crystal & symmetry & theory & static dielectric constant & lab value \\
\hline
ilmenite-type CuVO3 & R-3 & r²SCAN+rVV10 & 36.5 & - \\
V2O5 & C2/m & r²SCAN+rVV10 & 17.5 & V2O5 (Pmmn): static permittivity = 13.8 \\
MgSO4 & Pnma & r2SCAN & 8.0 & MgSO4 (phase not stated): static permittivity = 8.2 (298 K) \\
NaGe3P3 & Pmc21 & r2SCAN & 10.8 & - \\
Ca5Te4S & Immm & r2SCAN & 19.9 & - \\
Ni2SiO4 spinel & - & r²SCAN+U, with HSE06's ε∞ & 8.2 & Ni2SiO4 (olivine, Pnma): static permittivity = 7.04 (ceramic, microwave frequency, 95.7% dense, Hakki-Coleman resonator) \\